{"formula": "the aqueous cleavage of the Si-O bond of Si(CH3)2(OH)-OSi(OH)3 (a cluster model of a low-k organosilicate) by water", "case": "3 further explicit waters, in pure water, a second alternative to the lowest path found, associative path", "xc": "PBE0-D3(BJ)/SMD//B3LYP-D4", "remark": "this method missed its lab check", "Gibbs free energy barrier at 25 °C (largest rise from the reactants or any preceding minimum) [kJ mol⁻¹]": 140.1}
{"formula": "the aqueous cleavage of the Si-Sn bond of SiF3-SnH3 (a cluster model of SiGeSn) by F⁻", "case": "3 further explicit waters, etchant at 1 mol/L, an alternative to the lowest path found, associative path", "xc": "PBE0-D3(BJ)/SMD//B3LYP-D4", "remark": "this method missed its lab check; rough, as a constrained structure stands in for a saddle", "Gibbs free energy barrier at 25 °C (largest rise from the reactants or any preceding minimum) [kJ mol⁻¹]": 31.6}
{"formula": "acid hydrolysis of the Si-O bond in the silicon oxynitride cluster model SiF3-OSi(NH2)3 by aqueous H3O⁺", "case": "1 M etchant, 3 more waters treated explicitly, associative channel, distinct from the lowest-lying path found", "xc": "r²SCAN-D4/SMD//B3LYP-D4", "remark": "this method missed its lab check; rough, as a constrained structure stands in for a saddle", "Gibbs free energy barrier at 25 °C (largest rise from the reactants or any preceding minimum) [kJ mol⁻¹]": 37.6}
{"formula": "Ge–O bond cleavage in Ge(OH)F2-OGe(OH)3 (a cluster model of GeO2) by HF together with H3O⁺ in aqueous solution", "case": "extra explicit H2O: 3, etchant: 1 mol/L, preassociated, mechanism: associative", "xc": "r²SCAN-D4/SMD//B3LYP-D4", "remark": "this method missed its lab check", "activation free energy at 25 °C (largest rise from the reactants or any earlier minimum, on or off the pathway) [kJ mol⁻¹]": 43.4, "lg(k/s⁻¹) per bond from Eyring theory at 25 °C and c(preassociated etchant) = 1 mol/L": 5.2}